With r2SCAN ΔSCF on r2SCAN+rVV10 geometries, we obtain for a surface Ge atom (bonded to 3 Ge, and to Al of the adsorbate; 0.3 Å below the adsorbate-free surface's top heavy atom) beside intact adsorbed AlCl3 on bare Ge(100), with buckled dimers (p(2×2)) (coverage 0.78 per nm²) (remark: its lab check passed, but had no case like this; a 3p hole stands in for the 3d one) a core-level Ge 3d5/2 binding energy (from the vacuum level of the adsorbate-free surface, calibrated to one measured line) of 33.60 eV, a core-level Ge 3d5/2 binding-energy shift (relative to the substrate's own line) of -0.20 eV, an initial-state part of the Ge 3d5/2 shift (relative to the substrate's own line) of -0.23 eV and a final-state (screening) part of the Ge 3d5/2 shift (relative to the substrate's own line) of 0.03 eV.